Computed values

When Ga1 Mn1 Rh2 in P4/mmm is calculated with r2SCAN meta-GGA, the resistivity–mean free path product along the worst axis is 27.1 ×10⁻¹⁶ Ω m².
We ran r2SCAN meta-GGA on Mg1 Sc1 Si1 in I4/mmm and found that its resistivity–mean free path product along the worst axis is 64.0 ×10⁻¹⁶ Ω m².
When Ga2 Ni3 Zn2 in R-3m is calculated with r2SCAN meta-GGA, the resistivity–mean free path product along the worst axis is 18.5 ×10⁻¹⁶ Ω m².
When Co1 Ta1 Zn1 in Cmcm is calculated with r2SCAN meta-GGA, the resistivity–mean free path product along the worst axis is 14.0 ×10⁻¹⁶ Ω m².
When Al1 Cu6 Sr2 Zn1 in C2/m is calculated with r2SCAN meta-GGA, the resistivity–mean free path product along the worst axis is 23.3 ×10⁻¹⁶ Ω m².
When Al2 Au6 Zn1 in Fmmm is calculated with r2SCAN meta-GGA, the resistivity–mean free path product along the worst axis is 10.3 ×10⁻¹⁶ Ω m².
When Ba4 Pt2 Zn1 in Cm is calculated with r2SCAN meta-GGA, the resistivity–mean free path product along the worst axis is 46.9 ×10⁻¹⁶ Ω m².
We ran r2SCAN meta-GGA on Ag1 Nb2 Ni9 in P4/mmm and found that its resistivity–mean free path product along the worst axis is 58.3 ×10⁻¹⁶ Ω m².
We ran r2SCAN meta-GGA on YScO2 in R-3m and found that its resistivity–mean free path product along the worst axis is 270 ×10⁻¹⁶ Ω m².
When In1 N1 Sc1 Zr2 in P4/mmm is calculated with r2SCAN meta-GGA, the resistivity–mean free path product along the worst axis is 20.0 ×10⁻¹⁶ Ω m².
We ran r2SCAN meta-GGA on Pd6 Si1 Zn1 in I4/mmm and found that its resistivity–mean free path product along the worst axis is 12.3 ×10⁻¹⁶ Ω m².
When Co2 Fe1 Se4 in Cm is calculated with r2SCAN meta-GGA, the resistivity–mean free path product along the worst axis is 141 ×10⁻¹⁶ Ω m².
We ran r2SCAN meta-GGA on Ag2 Ga5 in C2/m and found that its resistivity–mean free path product along the worst axis is 10.2 ×10⁻¹⁶ Ω m².
When BaCaPdSi3 in Fmmm is calculated with r2SCAN meta-GGA, the resistivity–mean free path product along the worst axis is 64.8 ×10⁻¹⁶ Ω m².
We ran r2SCAN meta-GGA on Al1 Ge1 Mn1 in Pnma and found that its resistivity–mean free path product along the worst axis is 29.2 ×10⁻¹⁶ Ω m².
We ran r2SCAN meta-GGA on LiCd3 in P63/mmc and found that its resistivity–mean free path product along the worst axis is 12.7 ×10⁻¹⁶ Ω m².
When Cu1 Pd1 Sr1 in Imma is calculated with r2SCAN meta-GGA, the resistivity–mean free path product along the worst axis is 25.3 ×10⁻¹⁶ Ω m².
When Hf6 Sn2 Zn1 in P-62m is calculated with r2SCAN meta-GGA, the resistivity–mean free path product along the worst axis is 46.7 ×10⁻¹⁶ Ω m².
We ran r2SCAN meta-GGA on Ag2 Ba2 Na1 in P4/mbm and found that its resistivity–mean free path product along the worst axis is 29.4 ×10⁻¹⁶ Ω m².
When Ag5 In2 Mg1 in I4/mmm is calculated with r2SCAN meta-GGA, the resistivity–mean free path product along the worst axis is 11.1 ×10⁻¹⁶ Ω m².
When Au4 Mg1 Y1 in C2/m is calculated with r2SCAN meta-GGA, the resistivity–mean free path product along the worst axis is 15.1 ×10⁻¹⁶ Ω m².
When LaPdCuAl in R3m is calculated with r2SCAN meta-GGA, the resistivity–mean free path product along the worst axis is 26.4 ×10⁻¹⁶ Ω m².
When Ag2 Al1 Sc1 in P63/mmc is calculated with r2SCAN meta-GGA, the resistivity–mean free path product along the worst axis is 18.1 ×10⁻¹⁶ Ω m².
We ran r2SCAN meta-GGA on Co1 Pd2 Ti1 in P4/mmm and found that its resistivity–mean free path product along the worst axis is 25.6 ×10⁻¹⁶ Ω m² and its spin polarisation of the current is -23 %.
When Ge2 Rh1 Zr2 in C2/m is calculated with r2SCAN meta-GGA, the resistivity–mean free path product along the worst axis is 28.4 ×10⁻¹⁶ Ω m².
When Ga1 Mg6 Sn1 in Amm2 is calculated with r2SCAN meta-GGA, the resistivity–mean free path product along the worst axis is 15.4 ×10⁻¹⁶ Ω m².
When Ag1 Ge1 Pt5 in P4/mmm is calculated with r2SCAN meta-GGA, the resistivity–mean free path product along the worst axis is 10.3 ×10⁻¹⁶ Ω m².
We ran r2SCAN meta-GGA on Co4 Ir3 Rh1 in C2/m and found that its resistivity–mean free path product along the worst axis is 21.3 ×10⁻¹⁶ Ω m².
We ran r2SCAN+rVV10 on BaCaRh2Ge2 in P4mm and found that its resistivity–mean free path product along the worst axis is 27.6 ×10⁻¹⁶ Ω m².
We ran r2SCAN meta-GGA on Ag4 Mg3 Zn4 in I4/mmm and found that its resistivity–mean free path product along the worst axis is 13.1 ×10⁻¹⁶ Ω m².
When As8 Ni3 Rh1 in P2/m is calculated with r2SCAN meta-GGA, the resistivity–mean free path product along the worst axis is 43.7 ×10⁻¹⁶ Ω m².
When Mg1 Pt1 Sr1 in Pnma is calculated with r2SCAN meta-GGA, the resistivity–mean free path product along the worst axis is 27.8 ×10⁻¹⁶ Ω m².